## homogeneous gas-phase silylation step RuF5 + SiH4 → Ru(SiH3)F4 + HF
ωB97X-D3(BJ) results
remark: spin-contaminated; a species has a lower, rearranged form; a species is a high-lying doublet, not what would really form
Ru-Si distance (new bond in the first product): 2.41 Å
Ru-Si Mayer bond order (new bond in the first product): 0.87
Hirshfeld charge on the Ru in the first product: 0.74 e

## homogeneous gas-phase silylation step RuCl4 + Si2H6 → Ru(SiH3)Cl3 + SiH3Cl
ωB97X-D3(BJ) results
remark: a species has a lower, rearranged form
Ru-Si distance (new bond in the first product): 2.36 Å
Ru-Si Mayer bond order (new bond in the first product): 0.94
Hirshfeld charge on the Ru in the first product: 0.43 e